β-VAgO3 [Cm] was studied in r2SCAN meta-GGA (remark: signs depend on the cell's orientation), where its second-harmonic coefficient (d33) equals 6.94 pm/V, its second-harmonic coefficient (d32) equals -5.37 pm/V, its second-harmonic coefficient (d11) equals 2.48 pm/V, its second-harmonic coefficient (d31) equals 1.29 pm/V, its second-harmonic coefficient (d13) equals 0.75 pm/V and its second-harmonic coefficient (d12) equals -0.74 pm/V.